DFT results

1. monoclinic Li2Mg5In2O9 (Cm): G0W0 with the Bethe-Salpeter equation (from r²SCAN) G0W0-BSE energy of the first direct exciton 5.50 eV
2. tetragonal TlSr4O5 (I4/m): DFT-r2SCAN modulus of elasticity in shear 51 GPa, Young modulus 128 GPa
3. Ni3Sn-type La3Al (P6_3/mmc), single arsenic impurity atom: DFT-r2SCAN ΔH_sol(As on Al site) -2.61 eV, Al-site substitutional solution enthalpy of As at solute saturation 1.07 eV, relaxation volume of As on the Al site -10.2 Å³
4. orthorhombic CsBaAu2Al (Cmcm): DFT-r2SCAN E_f -0.5 eV per atom
5. LaSc19Hf4N24 (I4/mmm): DFT-r2SCAN mean atomic volume 12 Å^3/atom
6. monoclinic Cu16Cd8RuSi7Te8S24 (Cm), (11-2) surface: DFT-r2SCAN surface energy per unit area 0.5 J/m2
7. cubic FeGe, (201) surface: DFT-r2SCAN workfunction 4.7 eV
8. A-type Tm2SiO5: DFT-r2SCAN ρ_calc 7.67 g/cm^3, E_hull (compound itself excluded from the hull) 16 meV/atom
9. hexagonal La5CSb3 (P6_3/mcm), (21-32) surface: DFT-r2SCAN (remark: perhaps lowered by a distortion) surface energy per unit area 0.9 J/m2
10. orthorhombic SnS2 (Ibam): DFT-HSE06 theoretical Eg^dir 3.03 eV; vs expt.: SnS2 (CdI2 type, P-3m1): smallest direct gap 2.88 eV (single crystal, forbidden direct transitions, optical absorption)
11. orthorhombic CdZnSn2N4 (Pmn2_1): r²SCAN+rVV10 modulus of elasticity in shear 58 GPa, Young modulus 155 GPa
12. Ti6Ru6OsAl (R-3), (4-3-11) surface: DFT-r2SCAN surface energy per unit area 3.1 J/m2
13. MgCo10Zn4Si5 (P4/mmm): DFT-r2SCAN E_f -0.3 eV per atom
14. hexagonal CuSb (P6_3/mmc), (10-10) surface: RPBE sulfur adsorption energy calculated with the RPBE functional 0.39 eV
15. defect chalcopyrite CdAl2S4: r²SCAN+rVV10 modulus of elasticity in shear 23 GPa, Young modulus 60 GPa
16. alpha-Hg2Te2O7: DFT-r2SCAN modulus of elasticity in shear 36 GPa, Young modulus 94 GPa
17. rhombohedral Mg2MnGeO6 (R-3): r²SCAN+U (remark: the magnetic order is undecided) maximum atomic magnetic moment μ_max 2.63 μ_B, magnetic polarization J 0.36 T, energy by which FM order is favored over the best competing order 0.0 meV per magnetic atom
18. K5SbTe (P63/mmc): HSE06+D3 theoretical Eg^dir 1.40 eV, theoretical band-gap energy (incl. SOC) 1.20 eV, ρ_calc 2.57 g/cm^3, E_hull (compound itself excluded from the hull) 47 meV/atom
19. monoclinic CaTi2Nb4N10 (Cm): DFT-r2SCAN ρ_calc 5.19 g/cm^3, E_hull (compound itself excluded from the hull) 33 meV/atom, crystal binding energy relative to isolated atoms 6.29 eV per atom
20. triclinic Ca4TiN4 (P-1), (10-1) surface: DFT-r2SCAN surface energy per unit area 1.1 J/m2
21. orthorhombic Pb3Se2S (Cmcm): r²SCAN+rVV10 E_f -0.6 eV per atom
22. CsSc3O5 (Pnma): DFT-r2SCAN modulus of elasticity in shear 49 GPa, Young modulus 126 GPa
23. tetragonal Na2SrTeI2 (I4/mmm), (001) surface, against: InP: HSE06, as a correction to r²SCAN+rVV10 HSE06-calculated ionization energy (IE) 5.19 eV, HSE06 electron affinity 1.99 eV
24. NaTl11Pa4F32 (Amm2): PBE0 ρ_calc 6.80 g/cm^3
25. monoclinic BiTa8Nb7O40 (Cm): r²SCANh magnetic moment per atom 0.0 Bohr magnetons per atom
26. wurtzite-derived Zn2SbN3 (Cmc21), (310) surface: DFT-r2SCAN surface energy per unit area 1.6 J/m2
27. trigonal In3Te2 (P-3m1), without spin polarization: r²SCAN+rVV10 ρ_calc 6.24 g/cm^3, crystal binding energy relative to isolated atoms 2.89 eV per atom, DOS at EF 0.321 per eV per atom
28. rhombohedral CaIn2As2 (R-3m): an optimally tuned hybrid (PBE-based) optimally tuned short-range exact-exchange fraction 23.1 %, mean-square spread of the Wannier orbital chosen for optimal tuning 4.08 Å²
29. NiMo2O7 (P-1): r²SCAN+U+rVV10 ρ_calc 4.45 g/cm^3
30. HgSc2Hf2N3 (P63/mmc): DFT (LDA) ρ_calc 10.76 g/cm^3, E_hull (compound itself excluded from the hull) 67 meV/atom, DOS at EF 0.52 per eV per atom
31. trigonal Zn8Te2Se5S (P3m1): DFT-r2SCAN mean atomic volume 24 Å^3/atom
32. BeZnGe2As4 (P-42c), (211) surface: DFT-r2SCAN surface energy per unit area 0.9 J/m2